{"compound": "Cd₂Cs₂SPo₂", "space_group": "C2/m", "method": "GGA-PBEsol", "effective mass of electrons [m0]": 0.14}
{"compound": "LaMoN3", "space_group": "Pmc21", "method": "r2SCAN-L", "effective mass of electrons [m0]": 1.05}
{"compound": "IrKSe₂", "space_group": "R3̄m", "method": "r²SCAN", "effective mass of electrons [m0]": 0.34}
{"compound": "ZnHgCdTe₃", "space_group": "P3m1", "method": "mBJ", "effective mass of electrons [m0]": 0.10}
{"compound": "RbBrF₂", "space_group": "P6₃/mmc", "method": "AM05", "effective mass of electrons [m0]": 1.19}
{"compound": "CsRbNaAlH6", "space_group": "F-43m", "method": "HLE17", "effective mass of electrons [m0]": 0.45}
{"compound": "Be₂SiCN₄", "space_group": "I2₁2₁2₁", "method": "BLYP", "effective mass of electrons [m0]": 0.91}
{"compound": "PbTlKI₄", "space_group": "Cm", "method": "N12", "effective mass of electrons [m0]": 0.42}
{"compound": "NbCs₂O₃F", "space_group": "I4mm", "method": "r2SCAN+D3(BJ)-ATM", "effective mass of electrons [m0]": 0.48}
{"compound": "Sr2ZnO2ClBr", "space_group": "I4mm", "method": "PBEsol+U", "effective mass of electrons [m0]": 0.33}
{"compound": "CdHfN2", "space_group": "I41/amd", "method": "GGA-PBEsol", "effective mass of electrons [m0]": 0.21}
{"compound": "K3Sc2AlSb3H3", "space_group": "R3", "method": "r²SCAN", "remark": "doubtful", "effective mass of electrons [m0]": 1.20}
{"compound": "GaBrI₂", "space_group": "C2/m", "method": "r²SCAN", "effective mass of electrons [m0]": 0.75}
{"compound": "Ga₅PSb₄", "space_group": "I4̄", "method": "LMBJ", "effective mass of electrons [m0]": 0.07}
{"compound": "SrBa₂S₃", "space_group": "P3̄m1", "method": "TASK", "effective mass of electrons [m0]": 0.44}
{"compound": "LiSb₃O₄I₂", "space_group": "Amm2", "method": "GGA-PBEsol", "effective mass of electrons [m0]": 0.33}